Crystal	Space group	Case	Theory	Remark	Result
Ni3Sb	I4/mmm	neutral point defect Va_Sb, 32 atoms per supercell	TASK	-	DOS within ~0.4 eV of EF 1.066 states/eV per atom
SrGeF6 (strontium hexafluorogermanate)	Immm	-	PBEsol	-	volume per atom 18.6 Å3/atom
Ca2BN2F(0 0 1) slab	Pnma	t_film = 5.0 Å	r2SCAN	-	ionisation energy 3.58 eV
ZrO2 (zirconia)	-	(110)-oriented slab, approximately 7 Å thick	HSE06@PBE	-	theoretical lowest direct bandgap 5.213 eV
Ti2RhC	R-3m	-	PBEsol	-	Debye temperature from elastic constants 531.9 K
Sn3GeO8	Cm	neutral point defect Va_O (site 5 of 8), 36-atom supercell, referenced to the pure elements	SCAN+rVV10	doubtful: it includes the strain energy of another functional's geometry	ΔEf 4.18 eV
Ge9Si	I-4	P substituting for Si, 1 in 4	GFN1-xTB (tight binding)	-	theoretical energy separation between the highest filled and lowest empty states 0.000 eV
CaYRh2	P4/mmm	-	LDA	-	DOS within ~0.2 eV of EF 0.383 states/eV per atom; average Fermi velocity 7.433 10⁵ m/s
Ac2SiBr2	P-3m1	-	N12	doubtful	directionally averaged hole effective mass (harmonic mean) 0.729 m_e
CaZn2TeO6	R3	Cu substituting for Zn (site 1 of 2), 1 in 8	HSE06	-	theoretical largest energy gap near the Fermi level 3.432 eV; theoretical energy separation between the highest filled and lowest empty states 3.432 eV; total spin moment per cell 1 μ_B; largest atomic spin magnetic moment 0.766 μ_B
Ba2LaTi2O7	I4/mmm	-	r2SCAN	-	DOS within ~0.4 eV of EF 0.299 states/eV per atom
Ni2Au3CuSn6(11-20) slab	P-31m	t_film = 7.2 Å	r2SCAN	-	γ_surf 0.89 J m⁻²
LaW8C9	R3m	two widely spaced dopants	HSE06	-	DOS within ~0.4 eV of EF 0.279 states/eV per atom
Pt3Ni3Ge4	Amm2	neutral point defect Va_Ni (9-fold site), 30-atom supercell, referenced to the pure elements	r2SCAN	-	ΔEf 0.86 eV
Y3PdAl5	P31m	neutral point defect Va_Al (6-fold site), 27-atom supercell, referenced to the pure elements	HSE06	doubtful: it includes the strain energy of another functional's geometry	ΔEf 2.62 eV
Ti3Zn	Pm-3m	-	HSE06	-	theoretical bandgap energy 0.00 eV
MgCd2Zn4Te7	R3m	neutral point defect O_i, 42-atom supercell, referenced to the pure elements	r2SCAN+rVV10	doubtful: it includes the strain energy of another functional's geometry	ΔEf -0.63 eV
Sr2ZrAlO6	Fm-3m	-	HSE06	-	DOS within ~0.4 eV of EF 0.365 states/eV per atom
Y4InSe3(1 0 0) slab	I4/mmm	t_film = 14.5 Å	LDA	-	WF 3.60 eV
LiY3	P63/mmc	-	HSE06	-	formation energy 0.20 eV atom⁻¹
Co2NiCu(11-20) slab	P3m1	t_film = 6.2 Å	PBEsol	-	theoretical bandgap energy 0.00 eV
Hf2Sn3S4Se6	P3m1	neutral point defect Sn_i, 45 atoms per supercell	r2SCAN+D3(BJ)	-	theoretical largest energy gap near the Fermi level 0.594 eV; theoretical energy separation between the highest filled and lowest empty states 0.000 eV
NaTlO	Pmmn	point defect Pb_Tl, on 1 of 8 sublattice sites	LDA	doubtful: the moment doesn't fit the electron count, so bands are partly filled on this k-mesh	total spin moment per cell 0.555 μ_B; largest atomic spin magnetic moment 0.253 μ_B
Sc3Cu2Ga9	Immm	point defect Y_Sc (next to 12 Ga), with 11.1% yttrium	r2SCAN	-	DOS within ~0.4 eV of EF 0.324 states/eV per atom
Cs2GeF2Cl4(1 0 0) slab	I4/mmm	t_film = 7.0 Å	LDA	-	CBM depth below vacuum 3.49 eV
W3ReS4Se4	Pmm2	neutral Se-on-W antisite (site 1 of 3), 24-atom cell	HSE06	-	DOS within ~0.4 eV of EF 0.270 states/eV per atom; spin polarisation near the Fermi level 5.19 %; total spin moment per cell 0.719 μ_B; largest atomic spin magnetic moment 0.372 μ_B
Gd7RuI12	R-3	Hf substituting for Gd (6-fold site), 1 in 14	r2SCAN	-	theoretical largest energy gap near the Fermi level 0.428 eV; theoretical energy separation between the highest filled and lowest empty states 0.016 eV
CaWO4 (calcium tungstate)	P2/c	(0 1 0) surface plane, t_film = 17.3 Å	PBEsol	-	γ_surf 0.37 J m⁻²
La2PoH4	R-3m	neutral point defect Va_Po, 49-atom supercell, referenced to the pure elements	HSE06	doubtful: it includes the strain energy of another functional's geometry	ΔEf 3.35 eV
Rb2AuBi	Cmcm	point defect Pt_Au, on 1 of 8 sublattice sites	MACE-MPA-0 (machine-learned potential)	-	energy of substitution 0.65 eV
YPt2Ge	Pnma	point defect In_Ge, on 1 of 8 sublattice sites	HSE06	-	energy of substitution 0.79 eV
Hf5Zr3S4	Cm	-	PET-OMat-S (machine-learned potential)	-	modulus of rigidity (Hill average) 61.12 GPa; modulus of elasticity (Hill average) 157.4 GPa; highest Γ-point phonon frequency of the simulation cell 315.9 1/cm; Hf2S–Zr2S mixing energy (P63/mmc endmembers as reference) 2.497 meV atom⁻¹; Poisson's ratio (Hill) 0.288; isotropic aggregate VP 4.761 km/s